Within HISS, the N_O defect in melt-quenched amorphous InGaZnO₄ (quench rate: 270 K/ps) (O site, original bond lengths 1.82 Å (Ga), 2.13 Å (In), 2.18 Å (In)) (remark: a learned potential made the glass; not checked against measurements, and a related check on crystals missed; one site in one model) is found to have a transition level below conduction band (+1/-1) of 1.07 eV and a transition level above valence band (+1/-1) of 2.12 eV.
wurtzite-structure AlN containing 8.33 at.% magnesium and 8.33 at.% titanium relative to total cations ((0001) epitaxial film, -3% biaxial strain, alloy modeled by one Al₄₀Mg₄Ti₄N₄₈ SQS) was studied in DFT-PBEsol (remark: the same calculation in HSE06 missed its lab check), where its calculated band gap (counting any defect levels) equals 2.00 eV.
the reaction 3 Rh(acac)(CO)2(g) + 2 Si2H6(g) → Rh3Si4(s) + 3 CH3CCH(g) + 3 CH2CO(g) + 6 CO(g) + 9/2 H2(g) + 3 H2O(g) (acac: acetylacetonate) was studied in ωB97M-V with measured sublimation enthalpies and rev-vdW-DF2's formation energy of the solid (remark: this method missed its lab check), where its reaction enthalpy at 298 K equals 3.00 eV.
the gas-phase dissociation ZrF4(NCMe) → ZrF3(NCMe) + F (NCMe: acetonitrile) was studied in ωB97M-V//ωB97X-D3(BJ) (remark: not checked against measurements), where its bond dissociation energy at 0 K equals 6.74 eV.
Within HSE06 on r2SCAN geometries, an O atom (bonded to 4 In; 3.90 Å from the defect) at an O vacancy holding one H (charge -1; as H on metal; the missing O was bonded to 3 In; nearest metals In at 1.4 Å, In at 1.9 Å, In at 2.3 Å, In at 3.1 Å and In at 3.8 Å) in non-crystalline In₂O₃ (remark: such values missed their lab check; a learned potential made the glass; metals trap two of the electrons, and in HSE06 such forms are almost never as stable as charge +1) is found to have a quadrupole coupling C_Q of ¹⁷O of 2.88 MHz.
Within RPBE on rescaled r2SCAN geometries, the substitutional-interstitial Ti-H pair (Ti on the Al site) in CuAl₂ (copper dialuminide) [#140] (theta phase, supercell of 96 atoms when defect-free) (remark: not checked against measurements; the interaction reaches far, so further shells and periodic images may matter) is found to have a binding energy (of the most stable configuration found, positive if they attract) of 0.124 eV.
Within HISS, H interstitial in an amorphous In-Zn mixed oxide (In:Zn = 2:1 by moles of metal) (E_F at CBM, ½H₂ as reference state, 168-atom structure no. 6) (remark: a learned potential made the glass; not checked against measurements; includes a lasting rearrangement of the glass) is found to have a formation energy at the most stable site (charge -1, as a hydroxyl beside two trapped electrons) of 0.19 eV.
An O atom (bonded to H and C, and to Hf of the surface; donating an H bond to O) of intact adsorbed BuOH on (1̄11)-oriented monoclinic HfO₂ after surface hydroxylation (2.3 × 10¹⁴ terminal and 2.3 × 10¹⁴ bridging OH groups/cm²) (θ = 0.76 nm⁻²) was studied in HSE06 ΔSCF on r2SCAN+rVV10 geometries (remark: not checked against measurements), where its core-level O 1s binding-energy shift (relative to O bonded to H and C in gaseous BuOH) equals -0.70 eV.